Simulation summary

At the r²SCAN+U+rVV10 level, Hg3FeO2F6 in R-3m shows a computed energy gap of 0.0 eV. At the r²SCAN level, PtSc$_{6}$Se$_{3}$S$_{2}$ in C2/m shows a 450 nm reflectance of 21 %, a 550 nm reflectance of 37 %, a 633 nm reflectance of 46 % and a 650 nm reflectance of 46 %. At the r²SCAN level, Ba$_{2}$Cu$_{2}$CoO$_{2}$S$_{2}$ in I4/mmm shows a modulus of elasticity in shear of 42.8 GPa, a Young's modulus of elasticity of 110 GPa, a Poisson coefficient of 0.28, a ρ of 5.95 g/cc, an incompressibility K of 83.3 GPa and an elastic anisotropy index Aᵁ of 0.21. According to r²SCAN, intermetallic Y$_{2}$AuGa$_{2}$ in C2/m has an Y 4d orbital occupancy per atom of 2.0, an occupied Y 4d band center relative to the Fermi level of -2.15 eV, an Au 5d orbital occupancy per atom of 9.5, an occupied Au 5d band center relative to the Fermi level of -5.20 eV, a Ga 4s orbital occupancy per atom of 1.2 and an occupied Ga 4s band center relative to the Fermi level of -6.48 eV. At the r²SCAN level, LaRh$_{6}$Ge$_{3}$Sb in P$\bar{6}$m2 shows a 400–700 nm absorption cross section per volume of a sphere in water in the small-particle limit of 14 μm²/μm³ and a 700–1350 nm absorption cross section per volume of a sphere in water in the small-particle limit of 4.4 μm²/μm³. According to r²SCAN, rubidium copper zinc fluoride (Rb$_{4}$CuZn$_{3}$F$_{12}$) in I4/mmm has a computed energy gap of 1.1 eV. According to r²SCAN, YbMgSn in P-62m has a D(E$_{F}$) of 0.16 per eV per atom. At the r²SCAN + spin-orbit coupling level, Sc(OH)I$_{2}$·5H$_{2}$O in P$\bar{1}$ shows an electronic band gap at the r2SCAN+SOC level of 3.81 eV. According to r²SCAN, sodium zinc tin germanide (Na$_{4}$Zn$_{2}$SnGe) in Amm2 has a bare plasma frequency ω$_{pl}$ of 0.82 eV, a Fermi velocity v$_{F}$ (rms) of 2.93 ×10⁵ m/s, a ρλ of 227 ×10⁻¹⁶ Ω m², an ω$_{p}$,min of 0.48 eV, an ω$_{p}$,max of 1.07 eV and a ρλ product along the best axis of 139 ×10⁻¹⁶ Ω m². According to r²SCAN, intermetallic AmHg$_{2}$Cd in Fm$\bar{3}$m has a mean Bader basin volume V$_{Bader}$ of Am of 22.0 Å3, a mean Bader basin volume V$_{Bader}$ of Hg of 26.7 Å3 and a mean Bader basin volume V$_{Bader}$ of Cd of 22.0 Å3. According to r²SCAN+rVV10, C6H15BrN3NaO3 in P31c has a modulus of elasticity in shear of 12.2 GPa, a Young's modulus of elasticity of 31.1 GPa, a Poisson coefficient of 0.28, a ρ of 1.93 g/cc, an incompressibility K of 23.0 GPa and an elastic anisotropy index Aᵁ of 0.34. According to r²SCAN, intermetallic YRh$_{2}$Ga$_{2}$ in I4/mmm has a Ga 4p orbital occupancy per atom of 2.3 and an occupied Ga 4p band center relative to the Fermi level of -2.97 eV.